Stillinger-Weber (force field) predicts that ordered ZnTe0.5Se0.5 (Cm, No. 8) (under biaxial strain of +1.6% in the (001) plane) has a mean atomic volume of 33 Å³/atom.

LC-ωPBE gives ordered GaP0.25As0.5Sb0.25 (I-4, No. 82) (-2% [110] uniaxial strain) a mean atomic volume of 22 Å³/atom.

r2SCAN-L predicts that ZrTiRh (P4/nmm) has a mean atomic volume of 17 Å³/atom.

r2SCAN+rVV10 gives PbCdSe2 (lead cadmium selenide) (P3m1, No. 156) a mean atomic volume of 28 Å³/atom.

AM05+U gives AuCuIn2Te4 (gold copper indium telluride) (I-4, No. 82) a mean atomic volume of 31 Å³/atom.

rMS-RPBEl predicts that ordered Ti0.5Hf0.5Ga0.5Al0.5 (Pmmm, No. 47) has a mean atomic volume of 17 Å³/atom.

HSE06 gives Lu3Si2N3O4 (I-4m2) a mean atomic volume of 10 Å³/atom.

SOGGA11 predicts that Ge4MgSSe4 (R3m, No. 160) has a mean atomic volume of 20 Å³/atom.

TM gives LaAuSi (P63/mmc) a mean atomic volume of 23 Å³/atom.

PET-OMAD-S (machine-learned potential) gives ordered Ba0.5Sr0.5Cu2O2 (I-4m2, No. 119) a mean atomic volume of 15 Å³/atom.

GFN1-xTB (tight binding) gives In5P3AsSb (Cm) (+0.75% biaxial strain in the (001) plane) a mean atomic volume of 28 Å³/atom.

OFR2 predicts that NbRh7 (Fm-3m) has a mean atomic volume of 14 Å³/atom.

r2SCAN+rVV10 gives Y2Ir6B (yttrium iridium boride) (Fm-3m, No. 225) a mean atomic volume of 15 Å³/atom.

r2SCAN+D3(BJ) gives YBiSe2F2 (Pm, No. 6) a mean atomic volume of 20 Å³/atom.

HSE06 predicts that Pb2MgSnTe4 (lead magnesium tin telluride) (P4mm, No. 99) has a mean atomic volume of 32 Å³/atom.

SOGGA11 predicts that ScTi3Ag4 intermetallic (I4mm, No. 107) has a mean atomic volume of 19 Å³/atom.